Computed values

With harmonic transition-state theory on r2SCAN+rVV10//rev-vdW-DF2, we obtain for Mo((CH3)3CN)2(N(CH3)2)2* → Mo((CH3)3CN)(N(CH3)2)2* + (CH3)3CN* on Mo(321) with 5.4 CO/nm² preadsorbed (supercell area of 1.67 nm²) (remark: the same calculation in rev-vdW-DF2 missed its lab check on clean surfaces' barriers; the barrier may be far too high, as the path may not begin at the reactant's lowest pose; the layer rearranges into a higher form than its reference, and a lower one may exist; may be too fast, as any rise to the separated fragments isn't counted) a log10 of the forward rate constant in s⁻¹ at 200 °C of 4.9, a log10 of the forward rate constant in s⁻¹ at 300 °C of 6.0, a log10 of the forward rate constant in s⁻¹ at 400 °C of 6.8 and a log10 of the reactive sticking coefficient at 300 °C, neglecting site blocking by the layer of 0.0.

With harmonic transition-state theory on optB88-vdW//rev-vdW-DF2, we obtain for the reaction CH3CH2I* → CH2CH2I* + H* on Ru(0001) precovered with 4.9 I per nm² (1.02 nm² cell) (remark: the same calculation in rev-vdW-DF2 missed its lab check on clean surfaces' barriers) a log10 of the forward rate constant in s⁻¹ at 200 °C of 1.4, a log10 of the forward rate constant in s⁻¹ at 300 °C of 3.3, a log10 of the forward rate constant in s⁻¹ at 400 °C of 4.7 and a log10 of the reactive sticking coefficient at 300 °C, neglecting site blocking by the layer of -7.1.